manganese aluminum oxide (space group Imma), for T = 600 K by r2SCAN+U => frequency below which heat is carried in 100 nm grains (50%) 119 cm-1, frequency below which heat is carried in 100 nm grains (90%) 407 cm-1
B2 IrAl (space group Pm-3m), Ir 4f7/2 core level by HSE => binding energy from the Fermi level 60.54 eV
C2H6N4NaO4P (space group C2/c), n-type conduction by r2SCAN + spin-orbit coupling => Seebeck coefficient at 600 K (doping 1e+18 per cm³) -664 μV/K, Seebeck coefficient at 600 K (doping 1e+19 per cm³) -466 μV/K, Seebeck coefficient at 600 K (doping 1e+20 per cm³) -270 μV/K, Seebeck coefficient at 600 K (doping 1e+21 per cm³) -90 μV/K
cobalt manganese selenide (Co3MnSe4) (space group P-43m) by r²SCAN => rms displacement along one axis at 0 K (Co) 0.047 Å, rms displacement along one axis at 0 K (Mn) 0.045 Å, rms displacement along one axis at 0 K (Se) 0.044 Å
Sr2SnSbAs (space group P2_1/m) by r2SCAN+rVV10 => rms displacement along one axis at 0 K (Sr) 0.047 Å, rms displacement along one axis at 0 K (Sn) 0.043 Å, rms displacement along one axis at 0 K (Sb) 0.044 Å, rms displacement along one axis at 0 K (As) 0.046 Å
Y3CrO6 (space group R-3) by r2SCAN+U => highest phonon frequency 653 cm-1, highest longitudinal phonon frequency at gamma 641 cm-1, mean phonon frequency 343 cm-1, Debye temperature of the mean phonon frequency 658 K, widest phonon gap 9 cm-1, zero point energy 63.8 meV/atom
manganese titanium telluride (Mn2TiTe6) (space group C2/m), for T = 300 K by r2SCAN+rVV10 (remark: metallic, and in good metals electrons carry most of the heat; the lattice part leaves out scattering by electrons, so may be too high) => lattice thermal conductivity (a) 1.8 W/(m K), lattice thermal conductivity (b) 4.9 W/(m K), lattice thermal conductivity (c) 1.4 W/(m K)
SrPt4Ge12 (space group Im-3) by PBEsol + spin-orbit coupling => resistivity rise at 300 K 0.35 % per K, resistivity at 77 K 17 μΩ cm, resistivity of 8nm wire along best of three axes at 300 K 120 μΩ cm, current weighted mean free path at 300 K 2.7 nm, Drude lifetime at 300 K 5.2 fs, electronic thermal conductivity by Wiedemann Franz at 300 K 7.9 W/(m K)
3C-carborundum (space group F-43m), n-type conduction by HSE06 + spin-orbit coupling => Seebeck coefficient at 600 K (doping 1e+18 per cm³) -529 μV/K, Seebeck coefficient at 600 K (doping 1e+19 per cm³) -333 μV/K, Seebeck coefficient at 600 K (doping 1e+20 per cm³) -151 μV/K
Sr2AlGeP (space group P21/m), at 300 K by r2SCAN+rVV10 => cubic forces at classical thermal displacements percent of harmonic 19, four phonon percent of heat carrying phonons scattering 9, tunnelling percent of conductivity 4
strontium copper oxide (Sr4Cu2O7) (space group P2_1/c) by r²SCAN => calculated least direct gap 1.22 eV
cesium iridium oxide (Cs4IrO4) (space group C2/m) by r²SCAN => vibrational free energy (50 K) 36 meV/atom, vibrational free energy (100 K) 29 meV/atom, vibrational free energy (200 K) 4 meV/atom, vibrational free energy (298 K) -31 meV/atom, vibrational free energy (600 K) -179 meV/atom, vibrational free energy (1000 K) -433 meV/atom
Ho2CuGe4O12 (space group P-1), for T = 300 K by r²SCAN => frequency below which heat is carried (50%) 53 cm-1, frequency below which heat is carried (90%) 187 cm-1
In7AlAs8 (space group F-43m), at 600 K by r2SCAN+rVV10 => lattice thermal conductivity 6.8 W/(m K), isotopically pure lattice thermal conductivity 6.8 W/(m K), lattice thermal conductivity in 100 nm grains 3.2 W/(m K), lattice thermal diffusivity 4.6 mm²/s, isochoric heat capacity 1.49 MJ/(m³ K), heat capacity weighted anharmonic linewidth percent of frequency 2.0
SiAsSe3 (space group R-3) by r2SCAN+rVV10 => mean on site force constant (Si) 252 N/m, mean on site force constant (As) 125 N/m, mean on site force constant (Se) 117 N/m
Cd5OS4 (space group I-4m2), n-type conduction by HSE06 + spin-orbit coupling => highest power factor over relaxation time (300 K) 1.6 ×10¹⁰ W/(m K² s), highest power factor over relaxation time (600 K) 4.4 ×10¹⁰ W/(m K² s), highest power factor over relaxation time (900 K) 7.7 ×10¹⁰ W/(m K² s)